Simulation summary

formula	system	functional	remark	Bader charge on the reacting W atom in the transition state [e]	Bader charge on the reacting C atom in the transition state [e]	Bader charge on the reacting H atom in the transition state [e]
bare (110) face of tungsten	reaction Al(iBu)3 → C12H26Al* + H* (by C-H scission; Al(iBu)3 = triisobutylaluminium) at a full inhibitor layer of butanethiol (bound by BuSH → C4H9S* + ½ H2; 6.1 per nm²), less one molecule per cell,, lateral cell area: 1.48 nm²	r2SCAN+rVV10	an unconfirmed saddle; the reference layer relaxed to a lower form	0.32	-0.24	-0.19